Re4NbN3 in P-6m2 by r²SCAN -> B0 395 GPa
Hf3Si2 in P4/mbm by r²SCAN -> B0 150 GPa
CoNiO3 in R-3 by r²SCAN+U -> B0 225 GPa
V2BiYO8 in I-4 by r²SCAN -> B0 147 GPa
InSiPSe in P6_3mc by r²SCAN+rVV10 -> B0 34 GPa
Ti4Cu5Na10GeO20 in C2/m by r²SCAN+U -> B0 114 GPa
Zr3SeS5 in Pnma by r²SCAN+rVV10 -> B0 40 GPa
La2LiO3 in Immm by PBEsol -> B0 133 GPa
InN in F-43m by r²SCAN -> B0 139 GPa; vs measured: InN (wurtzite, P63mc): bulk modulus 125.5 GPa (X-ray diffraction)
In2ON in P4/mmm by r²SCAN -> B0 146 GPa
LuGeSe3 in P-31m by r²SCAN+rVV10 -> B0 29 GPa
ZrAsTe in Immm by r²SCAN -> B0 69 GPa
TcTeSe in F-43m by r²SCAN+rVV10 -> B0 77 GPa
CoCuAl3 in P3m1 by r²SCAN -> B0 136 GPa
Be2Cu in I4/mmm by r²SCAN -> B0 146 GPa
Y5N3F4 in I4/mmm by r²SCAN+D4 -> B0 150 GPa